NiV2O6 (P21/c) by r²SCAN -> largest atomic moment 1.55 μB, magnetisation 0.00 T, lead of parallel spins over the best other order -8 meV per magnetic atom
monoclinic InRbGeCl6 (#4) by r²SCAN -> energy of formation -1.43 eV/atom
hexagonal RhOCl (#186) by r²SCAN -> volume 15.3 Å³/atom
monoclinic MoV2Sr3Ge3 (#14) by r²SCAN -> energy of formation -0.48 eV/atom
cubic AlRuMnZr3O(100) surface (#216) by r²SCAN -> surface energy 2.13 J/m2
tetragonal Y3Li4SbF16 (#81) by r²SCAN -> volume 12.0 Å³/atom
BiSb2S5 (C2/m) by r2SCAN+rVV10 -> energy of formation -0.28 eV/atom
trigonal In2GeTe4 (#164) by r2SCAN+rVV10 -> density 5.60 g/cm³, energy above competing phases 56 meV/atom, cohesive energy 3.04 eV/atom
orthorhombic Ti2Mn3CdO8 (#44) by r2SCAN+U -> largest atomic moment 4.15 μB, magnetisation 0.00 T, lead of parallel spins over the best other order -30.3 meV per magnetic atom
orthorhombic ordered NiSb0.5P0.5 (#62) by r2SCAN+rVV10 -> volume 14.6 Å³/atom
hexagonal Zr2CaS3 (#194) by r²SCAN -> net moment 0.00 μB/atom
tetragonal SnCrSrAs2 (#107) by r²SCAN -> volume 23.8 Å³/atom
tetragonal IrGd2O5 (#84) by r²SCAN (remark: the magnetic order is undecided) -> largest atomic moment 6.85 μB, magnetisation 0.10 T, size of the spin polarisation at Fermi level 100 %, lead of parallel spins over the best other order -4 meV per magnetic atom
NbV5C3 (C2/m) by r²SCAN -> density 6.10 g/cm³, energy above competing phases 106 meV/atom, cohesive energy 6.32 eV/atom, states at Fermi level 0.65 per eV per atom
tetragonal FeSrAsO (#129) by r²SCAN -> energy of formation -1.26 eV/atom
orthorhombic Sr4O6S2 (#21) by r²SCAN -> volume 19.2 Å³/atom